Computed values

Task: estimate the r2SCAN result for Ag (elemental silver) (Fm-3m) (in tension along [110], other stresses relaxed).
Answer: shortest interatomic distance d(Ag–Ag) at the highest stress for pairs that were neighbours before straining 2.87 Å and d_max(Ag–Ag) at peak stress over the neighbour pairs of the undeformed lattice 3.12 Å